Calculated properties

| Formula | Symmetry | Case | Method | Computed band gap Eg [eV] |
|---|---|---|---|---|
| C20H28Se4 | P-1 | on the lattice of C20H28S4 | TM | 1.06 |
| As2S2Te | No. 160 | - | optPBE-vdW | 0.83 |
| RhNiCu3Al5 | No. 99 | +2% isotropic strain within the (100) plane | HSEsol | 0.00 |
| GeSeTe | No. 71 | at p = 4.5 GPa | GAM | 0.00 |
| BaAgAsO4 | No. 112 | - | PBEsol+D3 | 1.94 |
| C6H16Cu2N2O12 | No. 2 | - | DD-RSH-CAM | 1.49 |
| NaSrSb | No. 194 | +1% [1-100] uniaxial strain, lateral dimensions fixed | SCAN+rVV10 | 0.17 |
| Co6PtNi | No. 25 | - | MGGAC | 0.00 |